Crystal	Theory	d(C–H) at the transition state for the bond being cleaved [angstrom]	Imaginary frequency of the transition state (magnitude, rigid slab) [1/cm]	Q_ads^TS (Bader, net) [e]	E_ZPE(TS) − E_ZPE(IS) [eV]
*CHCHCHC(CH)CHC → *CCHCHC(CH)CHC + *H over Ru(0001)	rev-vdW-DF2	1.60	789	-1.47	-0.11